DFT results

r²SCAN run on ordered Ga₂.₅Al₁.₅N₃P in No. 8, carbon substitutional on phosphorus (C_P) (next to 3 Al and 1 Ga), 1 in every 4 substituted finished: electronic density of states near the Fermi level (within about 0.4 eV) = 0.058 states/eV per atom
OFR2 run on tetragonal SiS2 in I-42d, Re substituting for Si, 1 in 8 finished: computed largest E_g near the Fermi energy = 1.048 eV, computed electronic gap between occupied and empty levels = 0.523 eV
optB88-vdW run on Sn₄PtS₅Se₅ in No. 8, nanosheet, number of layers: 2 (remark: doubtful) finished: valence band maximum below the vacuum level = 6.12 eV
HSE run on Cu3Au-type VPt₃, tantalum substitutional on platinum (Ta_Pt), 1 in every 24 substituted finished: electronic density of states near the Fermi level (within about 0.4 eV) = 0.362 states/eV per atom, DOS spin polarization near E_F = 27.74 %, net spin magnetisation per cell = 14.5 μB, max. atomic spin moment m_s = 1.930 μB
r²SCAN run on Ni₂SnAs in No. 59, (001) surface, 13.0 Å thick film finished: WF = 4.51 eV
rev-vdW-DF2 run on MgCuIn₄ in No. 140, cadmium substitutional on magnesium (Cd_Mg), 1 in every 4 substituted (remark: doubtful: it includes the strain energy of another functional's geometry) finished: energy of substitution = 0.17 eV
r²SCAN run on MgCdZnTe₃ in No. 8 finished: directional harmonic mean hole mass ⟨1/m_h*⟩⁻¹ = 0.336 m_e
GGA-PBEsol run on ScMo₂Al₄ in No. 139 finished: electronic density of states near the Fermi level (within about 0.2 eV) = 0.501 states/eV per atom, Voigt–Reuss–Hill shear modulus = 90.98 GPa, Young's modulus (Voigt–Reuss–Hill average) = 225.4 GPa, single-crystal elastic constant C11 = 247.4 GPa, single-crystal elastic constant C12 = 107.8 GPa, single-crystal elastic constant C13 = 68.04 GPa
optPBE-vdW run on ordered Cu₂ZnSn₀.₅Ge₀.₅Se₀.₅S₁.₅Te₂ in No. 8 finished: computed E_g = 0.00 eV
LDA run on IrPd₇ in No. 225 finished: electronic density of states near the Fermi level (within about 0.4 eV) = 1.669 states/eV per atom
LDA run on Hf₃S₃Se₂Te in No. 146 finished: average electron effective mass = 0.51 m_e
HSE run on M-gadolinium orthotantalate, iridium substitutional on tantalum (Ir_Ta), 1 in every 4 substituted (remark: doubtful: it includes the strain energy of another functional's geometry) finished: energy of substitution = 9.56 eV
GGA-PBEsol run on Sr₂Ni₂As₂N in No. 12 finished: electronic density of states near the Fermi level (within about 0.4 eV) = 0.612 states/eV per atom
GGA-PBEsol run on La2AlSi in Amm2 finished: lowest zone-center optical phonon frequency (negative if imaginary) = 89.93 1/cm
r²SCAN+rVV10 run on LaNiAu₂ in No. 63, (001) surface, 7.5 Å thick film finished: electronic density of states near the Fermi level (within about 0.2 eV) = 0.624 states/eV per atom
SCAN run on Sc₃O in No. 193 finished: electronic density of states near the Fermi level (within about 0.4 eV) = 1.018 states/eV per atom
GGA-PBEsol run on Li2ZrO3 in Cmmm, (010) surface, 4.7 Å film finished: surface energy = 0.62 J m-2
HSE run on CuFeBr₂I₂ in No. 5, neutral interstitial helium (Heᵢ), simulation box of 30 atoms (remark: not the ground state) finished: computed largest E_g near the Fermi energy = 1.602 eV, computed electronic gap between occupied and empty levels = 1.602 eV, net spin magnetisation per cell = 25 μB, max. atomic spin moment m_s = 3.905 μB
HSE run on MgZn5S5Se in Pm, neutral S vacancy (site 3 of 5), 24-atom cell finished: mean outward displacement of first-shell atoms from the defect site = -0.189 Å, displacement d_max of the most displaced host atom = 0.560 Å
GGA-PBEsol run on Ti₂RuRh in No. 225, (110) surface, 8.6 Å thick film finished: WF = 4.52 eV
GGA-PBEsol run on ordered Mg₂IrGe₀.₅Si₀.₅ in No. 187, arsenic substitutional on germanium (As_Ge), 1 in every 4 substituted finished: energy of substitution = 0.05 eV
LDA run on WSnF₅ in No. 15, (100) surface, 8.4 Å thick film finished: WF = 4.34 eV
PET-OMat-S (machine-learned potential) run on ordered Sn₀.₃₇₅Ge₀.₆₂₅Se₀.₆₂₅Te₀.₃₇₅ in No. 6, neutral germanium vacancy (V_Ge) (site 1 of 5), 32-atom supercell, referenced to the pure elements (remark: doubtful: it includes the strain energy of another functional's geometry) finished: defect formation energy = 0.58 eV
BEEF-vdW run on ordered Hg₀.₄Zn₀.₆Se in No. 8, iron substitutional on zinc (Fe_Zn) (site 1 of 3), 1 in every 9 substituted finished: energy of substitution = 1.37 eV